When tetragonal PtAuAgZn (P4mm) is calculated with r2SCAN meta-GGA, the volume is 15.8 A^3/atom.
When orthorhombic LaZnSi (Imma) is calculated with HISS, the calculated energy band gap is 0.00 eV.
We ran r2SCAN meta-GGA on Ag5AuIn2 (I4/mmm) and found that its electron-phonon resistivity at 300 K is 7.0 μΩ cm.
When tetragonal AgY₂ (P4/mmm) is calculated with HSE06 hybrid DFT, the calculated energy band gap is 0.00 eV.
We ran r2SCAN meta-GGA on orthorhombic ordered BaZn₂AlSi₀.₅Ge₀.₅ (Amm2) (-2.25% uniaxial strain along [001], other dimensions held) and found that its DOS near E_F (about ±0.2 eV) is 0.364 states/eV per atom, its strain energy is 3.356 meV/atom and its σ_uniaxial (tensile > 0) is -2.345 GPa.
We ran DFT (PBEsol) on tetragonal CaNiC (P4₂/mmc) (on the lattice of CaNiN) and found that its lowest ω_opt(Γ) (< 0 if imaginary) is 109.2 cm^-1.
We ran r2SCAN+D3(BJ) on triclinic Hf₂TiSe₃S₃ (P1) and found that its volume is 22.8 A^3/atom.
We ran HSE06 hybrid DFT on orthorhombic CaLaCu (Cmcm) and found that its heat of formation is -0.10 eV atom⁻¹.
When Ba2AgAsO6 (I4/m) is calculated with SevenNet-l3i5 (machine-learned potential) (remark: doubtful: it relaxed to a cell whose proportions differ from the given one's by over 8%), the G_H is 44.82 GPa, the Young's modulus E in the Hill approximation is 119.1 GPa, the polycrystalline Poisson's ratio ν (Hill average) is 0.328, the longitudinal wave speed c_L in a polycrystal is 5.162 km/s, the polycrystalline shear wave velocity is 2.611 km/s and the elastic Debye temperature θ_D is 361.8 K.
We ran HSE06+D3(BJ) on rhombohedral SnMoS₄ (R3m) and found that its average electron effective mass is 0.45 m₀.
We ran HSE06 hybrid DFT on CaCu4In (F-43m) (+1.5% uniaxial strain along [001], other dimensions held) (remark: without LO-TO splitting) and found that its top zone-centre optical mode is 226 cm^-1.
We ran DFT (PBEsol) on monoclinic Al₃GaGeAs₂Se (Cm) and found that its bulk modulus K is 65 GPa.
When hexagonal ordered Ge₀.₅Si₀.₅C (P-6m2) (+0.5% uniaxial strain along [11-20]) is calculated with rev-vdW-DF2, the strain energy is 0.466 meV/atom and the σ_uniaxial (tensile > 0) is 2.065 GPa.
When hexagonal ordered Ag₂PtIn₀.₅Al₀.₅ (P-6m2) is calculated with DFT (PBEsol), the volume is 17.8 A^3/atom.
We ran MACE-MPA-0 (machine-learned potential) on monoclinic InBiO₂ (C2/m) and found that its heat of formation is -1.35 eV atom⁻¹.
When rhombohedral ordered AlP₀.₂₅As₀.₂₅Sb₀.₅ (R3m) is calculated with CAM-B3LYP+SOC, the elastic Debye temperature θ_D is 384.8 K.
When orthorhombic indium monosulfide (Pnnm) (-2.4% biaxial strain in the (100) plane) is calculated with PBEsol on HSE06 bands+SOC, the direction-averaged μ_e at room temperature is 79.14 cm²/Vs, the electron mobility μ_n (avg. in strained plane, T = 300 K) is 103.2 cm²/Vs, the cross-plane electron mobility (normal to the strained plane, 300 K) is 30.92 cm²/Vs, the Tr(μ_h)/3 at room temperature is 43.61 cm²/Vs, the average hole drift mobility in the plane of strain at room temperature is 31.68 cm²/Vs and the μ_h,⊥ (⊥ to strained plane, T = 300 K) is 67.45 cm²/Vs. Experimentally, unstrained InS (orthorhombic, Pnnm) has an electron mobility of 50 cm²/(V s).
When trigonal Ti₄CP₂N (P-3m1) is calculated with DFT (PBEsol), the second-order elastic constant C33 is 383.6 GPa, the second-order elastic constant C44 is 193.1 GPa, the polycrystalline Poisson's ratio ν (Hill average) is 0.246, the longitudinal wave speed c_L in a polycrystal is 8.795 km/s, the polycrystalline shear wave velocity is 5.102 km/s and the elastic Debye temperature θ_D is 735.5 K.
We ran DFT-LDA on orthorhombic ScPd₂ (Fddd) and found that its DOS near E_F (about ±0.2 eV) is 0.466 states/eV per atom.
We ran HSE06 hybrid DFT on orthorhombic ordered AlAs₀.₅P₀.₅ (C222) and found that its calculated min. direct gap is 2.150 eV.
When tetragonal BaZnGa₂Mg (I-4m2) is calculated with DFT (PBEsol), the DOS near E_F (about ±0.2 eV) is 0.448 states/eV per atom, the G_H is 32.10 GPa, the Young's modulus E in the Hill approximation is 78.55 GPa, the second-order elastic constant C11 is 90.64 GPa, the second-order elastic constant C12 is 19.68 GPa and the second-order elastic constant C13 is 32.06 GPa.
We ran r2SCAN meta-GGA on hexagonal TiGaB (P-6m2) (+1% biaxial strain in the (0001) plane, other dimensions held) and found that its lowest ω_opt(Γ) (< 0 if imaginary) is 95.72 cm^-1.
We ran r2SCAN meta-GGA on trigonal ordered Sn₀.₅Ge₀.₂₅Si₀.₂₅ (P3m1) and found that its unit cell dimension a is 4.246 Å, its c-axis length is 7.156 Å, its density is 5.026 g/cm3, its nearest-neighbor distance averaged over all atoms is 2.587 Å, its shortest bond length from Sn to its first coordination sphere is 2.599 Å and its longest Sn–neighbour distance in the first coordination sphere is 2.735 Å.
When orthorhombic BeZn₄SeTe₄ (Imm2) (+1.5% biaxial strain in the (001) plane) is calculated with HSE06 hybrid DFT, the calculated min. direct gap is 2.343 eV.
We ran HSE06 hybrid DFT on monoclinic Cu₃TaSe₂STe (Cm) and found that its calculated energy band gap is 2.20 eV.
When RuAsTe (P21/c) is calculated with B1WC, the calculated min. direct gap is 1.371 eV.
We ran DFT (PBEsol) on tetragonal HfNi₂Si₂ (I4/mmm) (+2% uniaxial strain along [001]) and found that its DOS near E_F (about ±0.2 eV) is 0.582 states/eV per atom, its unscreened plasma energy averaged over polarisation directions is 5.281 eV, its unscreened plasma energy in the basal plane is 4.563 eV, its ω_p ∥ c is 6.484 eV, its product of resistivity and electron mean free path, averaged over directions is 9.715 10⁻¹⁶ Ω m² and its basal-plane ρλ is 11.85 10⁻¹⁶ Ω m².
We ran DFT (PBEsol) on tetragonal ZnLa₂N₂ (I4/mmm) and found that its DOS near E_F (about ±0.2 eV) is 0.380 states/eV per atom, its G_H is 63.90 GPa, its Young's modulus E in the Hill approximation is 160.1 GPa, its second-order elastic constant C11 is 179.6 GPa, its second-order elastic constant C12 is 89.17 GPa and its second-order elastic constant C13 is 61.44 GPa.
We ran PET-MAD-S 1.6 (machine-learned potential) on cubic LiHfIrGe (F-43m) (+1.5% shear strain between [001] and [110]) and found that its strain energy is 0.857 meV/atom and its shear component of the stress tensor is 1.258 GPa.
We ran r2SCAN meta-GGA on tetragonal NbRh₂Al₃ (P4/mmm) (-1% biaxial strain in the (001) plane) and found that its unit cell dimension a is 2.919 Å, its c-axis length is 10.01 Å, its density is 7.391 g/cm3, its nearest-neighbor distance averaged over all atoms is 2.606 Å, its shortest bond length from Al to its first coordination sphere is 2.553 Å and its longest Al–neighbour distance in the first coordination sphere is 3.029 Å.
When MnP-type NiSi (Pnma) (+1% biaxial strain in the (100) plane) is calculated with GFN1-xTB (tight binding) (remark: doubtful: it relaxed to a cell whose proportions differ from the given one's by over 8%), the lowest ω_opt(Γ) (< 0 if imaginary) is 69.37 cm^-1.
When rhombohedral La₂Sc₃In₂N₇ (R3m) is calculated with r2SCAN meta-GGA (remark: without LO-TO splitting), the top zone-centre optical mode is 584 cm^-1.